Calculated properties

formula, space group, system, functional, remark, result
Cs3NbO4, "Imm2, #44", "(001) biaxial strain, ε = -0.75%", vdW-DF, -, "elastic strain energy 0.490 meV per atom; average in-plane normal stress (+ tensile, − compressive) -0.335 GPa"
V4HfSiN2, P-6m2, -, PBEsol, without LO-TO splitting, ω_max(Γ) 604 1/cm
ZrRu8, I4/mmm, -, PET-OMat-S (machine-learned potential), -, E_f 0.02 eV/atom
Pb4GaTaO8, "Cmmm, #65", cell parameters taken from Ba4GaTaO8, r2SCAN, -, calculated lowest direct band-gap energy E_dir 2.327 eV
wurtzite MgSe, -, [1-100] axis strained uniaxially by -1.5%, PBEsol, without LO-TO splitting, ω_max(Γ) 292 1/cm
NiAs-type AlAs, "P63/mmc, #194", "under uniaxial strain of +2% in the [0001] direction, other dimensions fixed", PBEsol, -, "D(E) averaged from about 0.2 eV below to about 0.2 eV above E_F 0.238 states/eV per atom; average v_F 6.086 10⁵ m/s; elastic strain energy 2.900 meV per atom; σ (uniaxial, tension positive) 2.926 GPa"
Pb2CdSeTe2, I4/mmm, -, LAK, doubtful: it includes the strain energy of another functional's geometry, E_f -0.48 eV/atom
Bi6S2Te7, C2/m, -3% biaxial strain in the (100) plane, GW (G0W0@r²SCAN), -, calculated band gap 0.95 eV